Computed values

[HSE] monoclinic ZrO₂ (No. 14), Cl on the O site, on the 4e site with 3 Zr + 1 O neighbours at a mean 2.21 Å (remark: this charge state isn't settled): distance from the Cl atom to its nearest neighbour, Zr (charge +1) = 2.43 Å, displacement of the Cl atom from the lattice site (charge +1) = 0.68 Å, distance from the Cl atom to its nearest neighbour, Zr (charge -1) = 2.40 Å, displacement of the Cl atom from the lattice site (charge -1) = 1.05 Å